With DD-r²SCANH with spin-orbit coupling, we obtain for Al₁₄As₃P₁₁ [P3] a DD-r²SCANH Eg(min. direct) − Eg(fundamental) of 0.27 eV.
With DD-r²SCANH with spin-orbit coupling, we obtain for BaLuHO₂ [P3₂21] a DD-r²SCANH Eg(min. direct) − Eg(fundamental) of 0.13 eV.
With DD-r²SCANH with spin-orbit coupling, we obtain for CaGa₂O(BO₃)₂ [R3̄c] a DD-r²SCANH Eg(min. direct) − Eg(fundamental) of 0.00 eV.
With DD-r²SCANH with spin-orbit coupling, we obtain for monoclinic WO₃ [P2₁/c] a DD-r²SCANH Eg(min. direct) − Eg(fundamental) of 0.00 eV.
Calculations on GaTeCl [Pnma] with DD-r²SCANH with spin-orbit coupling yield a DD-r²SCANH Eg(min. direct) − Eg(fundamental) of 0.16 eV.
Calculations on GeOsS [Pmn2₁] with DD-r²SCANH with spin-orbit coupling yield a DD-r²SCANH Eg(min. direct) − Eg(fundamental) of 0.22 eV.
With DD-r²SCANH with spin-orbit coupling, we obtain for LaCuTe₂ [P2₁/c] a DD-r²SCANH Eg(min. direct) − Eg(fundamental) of 0.00 eV.
With DD-r²SCANH with spin-orbit coupling, we obtain for Ba₄Sr₄Ca₄H₅F₁₉ [P4̄2m] a DD-r²SCANH Eg(min. direct) − Eg(fundamental) of 0.00 eV.
Calculations on TaCu₃Po₃Se [R3m] with DD-r²SCANH with spin-orbit coupling yield a DD-r²SCANH Eg(min. direct) − Eg(fundamental) of 0.72 eV.
Calculations on CuAlSeS [I2₁2₁2₁] with DD-r²SCANH with spin-orbit coupling yield a DD-r²SCANH Eg(min. direct) − Eg(fundamental) of 0.00 eV.
Calculations on Be2Sn3Se3S3Cl4 [P-1] with DD-r²SCANH with spin-orbit coupling yield a DD-r²SCANH Eg(min. direct) − Eg(fundamental) of 0.13 eV.
Calculations on Ba2Ge5Si3O18 [P-6] with DD-r²SCANH with spin-orbit coupling yield a DD-r²SCANH Eg(min. direct) − Eg(fundamental) of 0.20 eV.
Calculations on Ga₅Al₃GeO₁₄ [P1] with DD-r²SCANH with spin-orbit coupling yield a DD-r²SCANH Eg(min. direct) − Eg(fundamental) of 0.08 eV.
With DD-r²SCANH with spin-orbit coupling, we obtain for SiTe₄O₄F₂₀ [I4̄] a DD-r²SCANH Eg(min. direct) − Eg(fundamental) of 0.00 eV.
Calculations on MgZr₂O₅ [Cmcm] with DD-r²SCANH with spin-orbit coupling yield a DD-r²SCANH Eg(min. direct) − Eg(fundamental) of 0.13 eV.
With DD-r²SCANH with spin-orbit coupling, we obtain for CuZnScS3 [R3m] a DD-r²SCANH Eg(min. direct) − Eg(fundamental) of 0.53 eV.
With DD-r²SCANH with spin-orbit coupling, we obtain for TiGe₂O₆ [Pmn2₁] a DD-r²SCANH Eg(min. direct) − Eg(fundamental) of 0.00 eV.
Calculations on RaAg₂SnS₄ [I222] with DD-r²SCANH with spin-orbit coupling yield a DD-r²SCANH Eg(min. direct) − Eg(fundamental) of 0.57 eV.
With DD-r²SCANH with spin-orbit coupling, we obtain for LuCuSe₂ [Pnma] a DD-r²SCANH Eg(min. direct) − Eg(fundamental) of 0.06 eV.
With DD-r²SCANH with spin-orbit coupling, we obtain for ordered Sr₀.₂Ca₀.₈O [C2/m] a DD-r²SCANH Eg(min. direct) − Eg(fundamental) of 0.32 eV.
With DD-r²SCANH with spin-orbit coupling, we obtain for Nb5V7O30 [Pm] a DD-r²SCANH Eg(min. direct) − Eg(fundamental) of 0.26 eV.
With DD-r²SCANH with spin-orbit coupling, we obtain for La₃GaOS₅ [Pnma] a DD-r²SCANH Eg(min. direct) − Eg(fundamental) of 0.00 eV.
With DD-r²SCANH with spin-orbit coupling, we obtain for Cd₂GeSiP₄ [I4̄] a DD-r²SCANH Eg(min. direct) − Eg(fundamental) of 0.03 eV.
With DD-r²SCANH with spin-orbit coupling, we obtain for Ba₄Bi₂Se [I4̄2d] a DD-r²SCANH Eg(min. direct) − Eg(fundamental) of 0.00 eV.
Calculations on InGa₂AlO₆ [C2/c] with DD-r²SCANH with spin-orbit coupling yield a DD-r²SCANH Eg(min. direct) − Eg(fundamental) of 0.04 eV.
Calculations on MgHg₂CdTe₄ [I4̄2m] with DD-r²SCANH with spin-orbit coupling yield a DD-r²SCANH Eg(min. direct) − Eg(fundamental) of 0.00 eV.
Calculations on ZnBe₃Se₄ [Cm] with DD-r²SCANH with spin-orbit coupling yield a DD-r²SCANH Eg(min. direct) − Eg(fundamental) of 0.35 eV.
With DD-r²SCANH with spin-orbit coupling, we obtain for Ba₂Sn₃O₈ [C2/m] a DD-r²SCANH Eg(min. direct) − Eg(fundamental) of 0.54 eV.
With DD-r²SCANH with spin-orbit coupling, we obtain for LuB3C3 [P-62m] a DD-r²SCANH Eg(min. direct) − Eg(fundamental) of 0.56 eV.
With DD-r²SCANH with spin-orbit coupling, we obtain for ZnBeAlPN4 [Pc] a DD-r²SCANH Eg(min. direct) − Eg(fundamental) of 0.31 eV.
Calculations on Li₂CaMgAl₂N₄ [P2₁/c] with DD-r²SCANH yield a DD-r²SCANH Eg(min. direct) − Eg(fundamental) of 0.03 eV.
With DD-r²SCANH with spin-orbit coupling, we obtain for InAlF4 [C2/c] a DD-r²SCANH Eg(min. direct) − Eg(fundamental) of 0.53 eV.